DFT results

## BaCuAs [P2₁3, no. 198]
GGA-PBEsol results
volume: 24.2 Å³ per atom

## Ca₂Au₃InAl₄ [P4̄m2, no. 115], Hg_In center, sublattice concentration 1/4
HSE06 results
density of states within about 0.4 eV of the Fermi level: 0.348 states/eV per atom